First-principles data

Crystal	Space group	System	Functional	Remark	Result
AgCuSe₄SiZn	I4̄, #82	-	sX-LDA	-	volume 22.3 Å³/atom
Cd₂HgSSe₃Zn	Pmm2, #25	+2.4% (001) biaxial strain, out-of-plane dimension fixed	SCAN+rVV10	doubtful: the cell isn't fully relaxed	energy relative to the unstrained cell 10.46 meV/atom; mean in-plane stress, positive in tension 2.743 GPa